Computed values

| crystal | space group | system | method | result |
|---|---|---|---|---|
| ordered ZnSn0.25Ge0.25Si0.5N2 | P1, triclinic | -2% (001) biaxial strain | PBE | first-shell N bond distance (max.) 2.101 angstrom; relative change in the (001) interplanar spacing 1.541 % |
| BAlNSb | Pmm2, orthorhombic | under an applied pressure of 9 GPa | PBEsol | first-shell N bond distance (max.) 1.562 angstrom; dilatation ΔV/V -8.126 % |